1. Ni (Fm-3m), A step (close-packed, with a square microfacet) on the (111) surface, unreconstructed, one layer high, from the vicinal (223) surface with terraces 9.9 Å wide, for the Ni atom with 10 neighbours within 2.94 Å: DFT-PBEsol displacement u⊥ from the bulk lattice site (normal to the vicinal plane, positive outwards) 0.06 angstrom, mean bond strain with respect to the bulk crystal 0.0 %, centroid of the occupied d-projected DOS with respect to EF -1.87 eV, local magnetic moment 0.67 μ_B
2. Ti(NMe2)4 adsorbed on Si(111), with one Cl on each top Si atom, adsorbed without dissociation, 0.87/nm²: rev-vdW-DF2//r2SCAN+rVV10 (remark: not checked against measurements; the gap nearly closes, so it's sensitive to the cell and method) adsorption energy E_ads (negative = exothermic) -0.52 eV
3. β-Ga2O3 (C2/m), Cl on O's site next to Fe on Ga's site, charge +1, spin 5/2, on the O site with 3 Ga at a mean 1.91 Å and the Ga site with 6 O at a mean 2.00 Å, about C1 symmetry, nucleus: O with 3 Ga at 1.88 to 2.09 Å and 1 Fe at 2.06 Å, 2.06 Å from the atom with the most spin: DD-PBE0 on HSE06 geometries ¹⁷O hyperfine coupling (Axx + Ayy + Azz)/3 -10.3 MHz, axial component of the ¹⁷O hyperfine tensor, (A∥ − A_iso)/2 -3.04 MHz, ¹⁷O CQ -2.72 MHz, site spin magnetisation (Voronoi-cell integration) 0.089 electrons
4. gas-phase dissociative electron attachment e⁻ + SiCl2(NEt2) → SiCl2⁻ + NEt2: CCSD(T)//ωB97X-D3(BJ) (remark: not checked against measurements) 0 K thermochemical limit for the reaction 1.12 eV
5. gas-phase dissociative ionization e⁻ + NbF4(OtBu) → NbF4⁺ + OtBu + 2 e⁻: B2GP-PLYP-D3(BJ)//ωB97X-D3(BJ) (remark: not checked against measurements) 0 K thermochemical limit for the reaction 12.47 eV
6. β-phase Si3N4 (0001) surface with areal densities of 6.0 NH2/nm² and 6.0 NH/nm², band of the wag of NH2 bonded to Si (one mode per cell) at the reacting site before the step N-Hf(NH2)(NMe2)2* + NH3 → N-Hf(NH2)2(NMe2)* + HNMe2 (earlier: Hf(NMe2)4 binds at N-H and loses NMe2 as HNMe2, then NH3 replaces the grafted group's NMe2 with NH2, releasing HNMe2), in-plane cell area of 1.5 nm²: r2SCAN+rVV10 (remark: such values missed their lab check in r2SCAN+rVV10; less sure, as it couples to atoms that were held) harmonic frequency 716 1/cm
7. amorphous Ga-Zn oxide (Ga:Zn = 1:2), O atom (bonded to 1 Ga and 3 Zn; 3.32 Å from the defect) at interstitial H (charge -1; as H on metal; nearest metals Ga at 1.6 Å, Ga at 2.4 Å, Zn at 3.0 Å, Zn at 3.2 Å and Zn at 3.3 Å): DFT-r2SCAN (remark: such values missed their lab check; a learned potential made the glass; usually not the lowest form at this charge; includes a lasting rearrangement of the glass) ¹⁷O quadrupole coupling constant (C_Q) -2.89 MHz, quadrupolar asymmetry 0.85
8. rock salt Zn0.67Mg0.33O with S on 2.08% of the anion sites, stress-free, one quasi-random Zn32Mg16O47S cell: DFT-PBEsol (remark: the same calculation in r2SCAN+rVV10 missed its lab check) total energy relative to the wurtzite structure 93.6 meV per formula unit
9. the aqueous cleavage of the In-O bond of In(OH)2(H2O)-OSi(OH)3 (a cluster model of a silicate of In) by H2O2 (keeping its O-O bond), 3 further explicit waters, etchant at 1 mol/L, a path on which the metal first binds the new group: PBE0-D3(BJ)/SMD//B3LYP-D4 (remark: this method missed its lab check; the change with temperature is unreliable; a structure keeps a stray imaginary mode; the metal has fewer neighbors than in many solids, so may react far more easily than its film; the metal may hold too few waters; ωB97M-V's barriers on metals are below measured ones; forms with a further bridge, which can be much lower, were left out) per-bond log10 TST rate (rate in s⁻¹) for 1 M etchant at T = 80 °C 7.1
10. dissociation of adsorbed AlI2 into AlI* and I* on Al-terminated Ni2Al3(10-11): rev-vdW-DF2 Al-I bond length in the transition state (breaking bond) 3.04 angstrom, magnitude of the imaginary frequency at the transition state in the rigid-slab approximation 20 1/cm, net charge on the adsorbate at the saddle point (Bader partitioning) -0.68 e, ZPE(TS) − ZPE(reactant state) 0.00 eV
11. free-standing α-PbO2-type (Pbcn) SnO2(110) slab with 2 cation layers, clean slab, indexed to a 4.7 × 5.7 × 5.2 Å bulk cell: r2SCAN+rVV10 (remark: the same calculation in HSE06 missed its lab check; the k-mesh can miss a band edge) ionization energy from the bulk VBM averaged over both surfaces 8.09 eV
12. surface reaction HCHO* → CH2* + O* over Mo(110) in the presence of 2.3 adsorbed acac groups per nm², 1.75 nm² cell, acac: acetylacetonate: rev-vdW-DF2 (remark: this method missed its lab check on clean surfaces' barriers; the layer has a lower arrangement that the search missed) ETS − EIS, with the adsorbed reactant as initial state 0.52 eV
13. CuAu-I ordered InGaAs2 (P-4m2), vacancy of As next to interstitial H, In and Ga in alternate (001) planes (the real alloy is mostly random), charge +2, C2v symmetry, atom: the defect's H, with 2 In as neighbours: DFT-r2SCAN (remark: the structure may be metastable in r2SCAN) angle between two H–In bonds at the central hydrogen atom 143 deg
14. ZrSi2 (Cmcm), Pd migration by the vacancy mechanism, on Zr's site, paired with a vacancy of Zr, axes c < a < b: RPBE on r2SCAN geometries (remark: the same calculation in r2SCAN missed its lab check) Ea for diffusion at constant cv 3.38 eV
15. Sc placed in a single Ti vacancy 1.3 Å below the γ-TiAl(110) surface with Al termination, Miller indices refer to the four-atom cell: BEEF-vdW on rescaled rev-vdW-DF2 geometries (remark: the same calculation in rev-vdW-DF2 missed its lab check on pure metals) E_sub (Sc replacing Ti, solid Sc and Ti as references) 0.07 eV, impurity segregation energy, E(this site) − E(same site type 4.2 Å deep) -0.18 eV
16. reaction acac* → CH3C(CH)O* + CH3CO* on Co/Si-terminated CoSi2(110), acac: acetylacetonate: rev-vdW-DF2 (remark: this method missed its lab check) ETS − EIS, with the adsorbed reactant as initial state 0.61 eV
17. IrSi (No. 62), Mg_i defect: DFT-r2SCAN (remark: not checked against measurements; it pushes an atom of Ir off its site) solution energy of Mg relative to bulk Mg 1.59 eV
18. zinc-blende SiGe (F-43m), Mn on Si's site, an ordered alloy, charge +1, spin 1, about Td symmetry, nucleus: Mn with 4 Ge at 2.51 Å, part of the defect and with the most spin: DD-PBE0 on HSE06 geometries (remark: not checked against measurements; may be spin-contaminated) ⁵⁵Mn NQCC (eQV_zz/h) 0.00 MHz
19. Mo2C (No. 60), cleavage fracture on (100) planes, ζ-Fe2N type, a < c < b, cut through an atomic plane with its atoms shared between the two faces, both faces C-terminated: DFT-r2SCAN (remark: this cut was chosen for its relaxed work, and a flat one may break fewer bonds) bonds cut per unit area of the cleavage plane 19.0 per nm²
20. α-cristobalite SiO2 (101) with silanol number αOH = 4.9 nm⁻² (single silanols), P atom (in a molecule with no bond to the surface; bonded to 3 C) of intact adsorbed PEt3, at a coverage of 0.61/nm²: r2SCAN on r2SCAN+rVV10 geometries net Bader charge of the phosphorus atom in the ground state 1.44 e, Bader charge on core-ionised P, counting the hole's positive charge 0.31 e, number of electrons gained by the adsorbate on core-hole formation from Bader analysis, which overestimates the charge transfer 0.11
21. GaP, V_Ga–Si_Ga pair, charge 0, spin 1, about Cs symmetry, nucleus: Si with 4 P at 2.23 to 2.30 Å, part of the defect, 4.55 Å from the atom with the most spin: DD-PBE0 on HSE06 geometries (remark: the isotropic part lacks core polarization) isotropic part of the ²⁹Si hyperfine tensor 3.26 MHz, anisotropic ²⁹Si hyperfine constant b (A∥ = a + 2b) 0.17 MHz
22. 3C-SiC, Cu_Si defect, spin-polarized, total moment 2 μB at charge state -1 and 1 μB at charge state -2: DFT-HSE06 (remark: the spin is unsure) configuration coordinate displacement ΔQ for the -1/-2 transition 0.88 amu^½ Å, largest atomic displacement between the -1 and -2 charge states 0.06 angstrom
23. Ru-decorated Σ5 (310)[001] symmetric tilt grain boundary in bcc W, substitutional at W site, 6.3 solute atoms/nm²: LAK + Landauer transport (remark: the same calculation in r2SCAN missed its lab check on pure metals' clean boundaries; the solute changed the boundary's structure; the functionals differ widely on the added resistance; may not be converged) ΔγGB (specific resistance change from the clean GB) 0.21 fΩ m², Sharvin-corrected specific resistance 1.50 fΩ m², R̄ 53.4 %, conductance per area from the Landauer formula 0.3567 ×10¹⁵ S/m²
24. wurtzite AlN (P63mc), Hf on Al's site next to a vacancy of N, in its lowest form at each charge: DFT-HSE06 (remark: not checked against measurements) (+1/0) charge transition level above the VBM at -1.5% hydrostatic volume change 3.366 eV, (+1/0) charge transition level above the VBM at +1.5% hydrostatic volume change 3.348 eV, ε(+1/0) − E_VBM at -2% biaxial (001) strain 3.449 eV, ε(+1/0) − E_VBM at +2% biaxial (001) strain 3.253 eV, thermodynamic transition level (+1/0) relative to the valence band maximum, uniaxial stress along [100] giving -1% strain, energetically preferred orientation 3.380 eV, thermodynamic transition level (+1/0) relative to the valence band maximum, uniaxial stress along [100] giving +1% strain, energetically preferred orientation 3.339 eV